formula & symmetry & theory & isochoric specific heat capacity (298 K) [J/(g K)] \\
\hline
BaZn(SO$_{4}$)$_{2}$ & P-3, trigonal & r2SCAN & 0.506 \\
beta-copper iodide & P6$_{3}$mc, hexagonal & r2SCAN+rVV10 & 0.255 \\
K2SnAs2S6 & P-3 & r2SCAN+rVV10 & 0.467 \\
ZnAlAsSe & R3m, rhombohedral & r2SCAN & 0.370 \\
Cs$_{2}$MnTiSe$_{4}$ & Fddd, orthorhombic & r2SCAN+rVV10 & 0.277 \\
C$_{16}$H$_{24}$AgKN$_{4}$O$_{12}$ & I4/m, tetragonal & r2SCAN+rVV10 & 1.00 \\
lithium formate monohydrate (CH$_{3}$LiO$_{3}$) & - & r2SCAN+rVV10 & 1.42 \\
Lu2CdSe4 & Fd-3m & r2SCAN+rVV10 & 0.216 \\